DFT results

Q: What does r2SCAN+rVV10 give for OsOCl<sub>4</sub> in P2<sub>1</sub>/c?
A: The cohesive energy with spin-orbit coupling is 3.41 eV/atom.

Q: What does r2SCAN give for Na2ZnPt2O6 in C2/m?
A: The cohesive energy with spin-orbit coupling is 4.06 eV/atom.

Q: What does r2SCAN give for Rb<sub>2</sub>W<sub>2</sub>O<sub>3</sub>(O<sub>2</sub>)<sub>4</sub>·3H<sub>2</sub>O in P-1?
A: The cohesive energy with spin-orbit coupling is 4.29 eV/atom.

Task: estimate the r2SCAN+rVV10 result for IrH<sub>7</sub>F<sub>12</sub> in C2/m.
Answer: cohesive energy with spin-orbit coupling 3.36 eV/atom

Q: What does r2SCAN give for Hf<sub>2</sub>ON<sub>2</sub> in C2/c?
A: The cohesive energy with spin-orbit coupling is 7.28 eV/atom.

Task: estimate the r2SCAN+rVV10 result for Rb<sub>2</sub>Pt(OH)<sub>6</sub> in P-3.
Answer: cohesive energy with spin-orbit coupling 3.79 eV/atom

Task: estimate the r2SCAN result for K<sub>2</sub>TaF<sub>7</sub> in Pnma.
Answer: cohesive energy with spin-orbit coupling 5.00 eV/atom

Task: estimate the r2SCAN result for LiScPtSi in F-43m.
Answer: cohesive energy with spin-orbit coupling 4.82 eV/atom

Q: What does r2SCAN give for K<sub>2</sub>Pt(PO<sub>4</sub>)<sub>2</sub> in P-3?
A: The cohesive energy with spin-orbit coupling is 4.81 eV/atom.

Q: What does r2SCAN give for K<sub>3</sub>Rh<sub>2</sub>IrO<sub>6</sub> in C2/m?
A: The cohesive energy with spin-orbit coupling is 4.28 eV/atom.

Task: estimate the r2SCAN+rVV10 result for (XeF<sub>2</sub>)(N<sub>2</sub>O<sub>4</sub>) in P-1.
Answer: cohesive energy with spin-orbit coupling 2.92 eV/atom

Task: estimate the r2SCAN+rVV10 result for C<sub>24</sub>H<sub>24</sub>Cl<sub>2</sub>N<sub>8</sub>O<sub>4</sub>Pt in P-1.
Answer: cohesive energy with spin-orbit coupling 4.98 eV/atom

Task: estimate the r2SCAN result for CuZnPtO<sub>4</sub> in Imma.
Answer: cohesive energy with spin-orbit coupling 4.11 eV/atom

Q: What does r2SCAN give for CuZn<sub>2</sub>Ta<sub>2</sub>O<sub>8</sub> in C2/c?
A: The cohesive energy with spin-orbit coupling is 5.69 eV/atom.

Task: estimate the r2SCAN result for LuCuW<sub>2</sub>O<sub>8</sub> in P2/c.
Answer: cohesive energy with spin-orbit coupling 6.27 eV/atom

Task: estimate the r2SCAN result for PtLi$_2$Cl$_6$ in Pnnm.
Answer: cohesive energy with spin-orbit coupling 3.06 eV/atom